Within AM05, a neutral vacant lead site (site 3 of 4) in Pb$_{7}$SeTe$_{6}$ [I4/mmm, tetragonal] (28-atom simulation cell, with respect to the elemental phases) (remark: doubtful: it includes the strain energy of another functional's geometry) is found to have a defect formation energy of 1.60 eV.

Within SevenNet-0 (machine-learned potential), a two-dimensional (2D) nanosheet of ZrHf$_{3}$SeTe$_{7}$ [Cm, monoclinic] (thickness 1 layer) (remark: doubtful: it includes the strain energy of another functional's geometry) is found to have an energy of formation of -0.91 eV/atom.

Within r2SCAN, the Ga$_{2}$Zn$_{2}$Y(100) surface [I4/mmm, tetragonal] (film thickness 12.1 Å) is found to have a work function of 4.15 eV.

Within N12, the (010) surface of TiMo8 [C2/m] (4.4 Å film) is found to have a work function of 4.15 eV.

Rb$_{5}$KBr$_{6}$ [Cm, monoclinic] was studied in r2SCAN, where its energy of formation equals -2.06 eV/atom.

Within PBEsol, the (110) surface of Ti2VIr3 [P4/mmm] (8.0 Å film) is found to have a work function of 4.50 eV.

A gold atom occupying a palladium lattice site in PdCa$_{3}$Ba [I4mm, tetragonal] (on 1 of 5 sublattice sites) was studied in HSE06, where its calculated gap between filled and empty levels equals 0.000 eV.

Within PBEsol, Mg2LaAs2 [P-3m1] is found to have a density of states within about 0.2 eV of the Fermi level of 0.382 states/eV per atom, a shear modulus (Hill average) of 38.77 GPa, a Young's modulus (Hill average) of 97.22 GPa, an elastic constant C11 of 111.5 GPa, an elastic constant C12 of 41.77 GPa and an elastic constant C13 of 45.02 GPa.

Hf substituting for Bi (3-fold site) in Bi2TeO5 [Aem2] (1 in 8) was studied in r2SCAN+D3(BJ) (remark: doubtful), where its mean distance from the doped site to its 3 nearest neighbours equals 2.072 Å.

Within PBEsol, a vanadium atom occupying a palladium lattice site (11-fold site) in Pd$_{2}$Ge [P31m, trigonal] (on 1 of 18 sublattice sites) is found to have a density of states within about 0.4 eV of the Fermi level of 0.343 states/eV per atom, a spin polarisation near the Fermi level of 18.16 %, a net spin moment of the cell of 2.729 μB and a largest spin moment on one atom of 2.161 μB.

The (010) surface of Mg2SSe [Pmmn] (10.6 Å film) was studied in HSE06, where its calculated band gap equals 2.97 eV.

Within HISS, Ti$_{3}$GeN [Cmcm, orthorhombic] is found to have a density of states within about 0.4 eV of the Fermi level of 0.385 states/eV per atom.

MgLaAu4Zn2 [R-3m] was studied in r2SCAN-L, where its density of states within about 0.2 eV of the Fermi level equals 0.426 states/eV per atom.

Within LDA, a silicon atom occupying an aluminum lattice site (site 2 of 3) in Al$_{3}$GaIn$_{2}$As$_{6}$ [P1, triclinic] (on 1 of 12 sublattice sites) (remark: doubtful: it includes the strain energy of another functional's geometry) is found to have a substitution energy of 1.61 eV.

the MoNbN(101) surface [P4/nmm, tetragonal] (film thickness 11.4 Å) was studied in PET-OMAD-S (machine-learned potential), where its surface energy equals 3.02 J/m2.

A neutral vacant calcium site (next to 8 Ca and 6 Sr) in Ca$_{4}$Sr$_{3}$ [I4/mmm, tetragonal] (periodic cell with 35 atoms) was studied in r2SCAN+rVV10, where its density of states within about 0.4 eV of the Fermi level equals 1.311 states/eV per atom.

A tantalum atom occupying a germanium lattice site in GeBi$_{2}$Te$_{4}$ [R$\bar{3}$m, rhombohedral] (on 1 of 4 sublattice sites) was studied in r2SCAN (remark: doubtful: it includes the strain energy of another functional's geometry), where its substitution energy equals 1.07 eV.

A neutral Sc vacancy (14-fold site) in Sc3Ru4Si [P4/mmm] (32-atom cell) was studied in PBEsol, where its density of states within about 0.4 eV of the Fermi level equals 0.826 states/eV per atom.

A barium atom occupying a strontium lattice site in Al$_{4}$Ga$_{3}$MgSr$_{2}$ [C222, orthorhombic] (on 1 of 6 sublattice sites) was studied in HSE06, where its density of states within about 0.4 eV of the Fermi level equals 0.219 states/eV per atom.

A neutral O interstitial in Gd2Ir2O7 [Fd-3m] (44-atom cell) was studied in PBEsol, where its largest shift of a host atom equals 1.484 Å.

Within PBEsol, the Al$_{3}$Fe$_{8}$(10$\bar{1}$1) surface [R$\bar{3}$m, rhombohedral] (film thickness 10.3 Å) is found to have a net moment of 1.57 μB/atom.

Within LDA, TiGe$_{2}$O$_{6}$ [C222, orthorhombic] (remark: doubtful) is found to have a hole mass (harmonic mean over directions) of 2.866 m_e.

Fe$_{4}$YSi$_{2}$ [P4$_{2}$/mnm, tetragonal] was studied in r2SCAN (remark: doubtful: it relaxed to a cell whose proportions differ from the given one's by over 8%), where its volume equals 14.4 Å³/atom.

Within PBEsol, neutral interstitial carbon in VTa$_{4}$HfC$_{4}$ [P2/m, monoclinic] (30-atom simulation cell, with respect to the elemental phases) (remark: doubtful: it relaxed to a cell whose proportions differ from the given one's by over 8%) is found to have a defect formation energy of 0.08 eV.

The (100) surface of TiNiGe2 [P4/nmm] (11.0 Å film) was studied in HISS (remark: doubtful: it includes the strain energy of another functional's geometry), where its surface energy equals 1.84 J/m2.

the RuMnNbTi(110) surface [F$\bar{4}$3m, cubic] (film thickness 8.6 Å) was studied in r2SCAN+rVV10 (remark: doubtful: a missing or small moment may come from starting with too little spin, or none), where its work function equals 4.63 eV.

CuMgSrF$_{8}$ [Cm, monoclinic] was studied in r2SCAN0, where its largest spin moment on one atom equals 1.088 μB and its median energy of the optical transitions equals 4.027 eV.

Within r2SCAN, the Ni$_{2}$CoFe$_{2}$(10$\bar{1}$1) surface [R$\bar{3}$m, rhombohedral] (film thickness 4.3 Å) is found to have a net moment of 1.88 μB/atom.

the CuSe$_{2}$(11$\bar{2}$0) surface [P6$_{3}$/mmc, hexagonal] (film thickness 9.5 Å) was studied in PBEsol, where its work function equals 5.13 eV.

AuTa$_{4}$C$_{3}$ [P6$_{3}$/mmc, hexagonal] was studied in r2SCAN, where its lattice constant a equals 3.139 Å and its lattice constant c equals 24.23 Å.

Within HSE06, a neutral vacant phosphorus site in Ni$_{4}$CaAsP$_{2}$ [P4/mmm, tetragonal] (periodic cell with 32 atoms) is found to have a density of states within about 0.4 eV of the Fermi level of 0.372 states/eV per atom.

The (101) surface of Ti4Pd [I4/mmm] (9.1 Å film) was studied in MS-PBEl (remark: doubtful: it includes the strain energy of another functional's geometry), where its surface energy equals 1.99 J/m2.